Computed values

With B3LYP-D4/C-PCM with 12 explicit outer waters, we obtain for the monoanion [Cu(C<sub>7</sub>H<sub>5</sub>O<sub>3</sub>)(OH)]⁻ in water solution (linear, singlet, ligand bound by 1 carboxyl O, protonated at phenolic O; ligand, in any protonation state: salicylate) a mean bond length from Cu to the ligand's carboxyl O of 1.889 Å, a mean bond length from Cu to hydroxide of 1.855 Å, a number of hydrogen bonds donated to the outer waters of 0.00 and a number of hydrogen bonds accepted from the outer waters of 5.